[PBEsol] Ga4NPAs2 in Amm2, orthorhombic, tellurium on the arsenic site, 1 in 8: DOS near E_F (about ±0.4 eV) = 0.088 states/eV per atom
[r2SCAN] La2Ni3PtGe4 in C222, orthorhombic, arsenic on the germanium site (site 1 of 3), 1 in 12: DOS near E_F (about ±0.4 eV) = 0.581 states/eV per atom
[HSE06] BaPtCu in P-6m2, hexagonal, strontium on the barium site, 1 in 8: DOS near E_F (about ±0.4 eV) = 0.290 states/eV per atom
[HSE06] Co5GaC2 in Immm, orthorhombic (remark: not the ground state): DOS near E_F (about ±0.4 eV) = 0.216 states/eV per atom, spin polarization around the Fermi energy = 51.04 %, largest local spin magnetic moment μ_spin = 2.137 μ_B
[HSE12] A15 trimolybdenum silicide, lithium on the silicon site, 1 in 8: DOS near E_F (about ±0.4 eV) = 0.346 states/eV per atom
[HSE06] PtAgCu6 in P4/mmm, tetragonal, palladium on the silver site, 1 in 4: DOS near E_F (about ±0.4 eV) = 0.193 states/eV per atom
[LDA] Sr3RhN3 in P63/m, hexagonal, neutral rhodium monovacancy, 28-atom cell: DOS near E_F (about ±0.4 eV) = 0.758 states/eV per atom
[r²SCAN-L] Sr2CaTaO6 in P21/c, monoclinic, lanthanum on the calcium site, 1 in 4: DOS near E_F (about ±0.4 eV) = 0.921 states/eV per atom